Computed values

When Ca2Pt2CoNiP4 [C222] is calculated with r²SCAN, the density of states within about 0.2 eV of the Fermi energy is 0.398 states/eV per atom, the spin polarisation in the vicinity of the Fermi level is -13.90 % and the largest atomic spin magnetic moment is 1.481 μ_B.